Q: What does ωB97X-D3(BJ) give for gaseous Mo(CF3)Cl5 (name: pentachloro(trifluoromethyl)molybdenum)?
A: The widest Cl–Mo–Cl angle is 169 °.